Calculated properties

Crystal  Symmetry  Theory  Mean density of states in a window of roughly ±0.2 eV centred on EF [states/eV per atom]
V3SiO  Cmcm  r2SCAN  0.584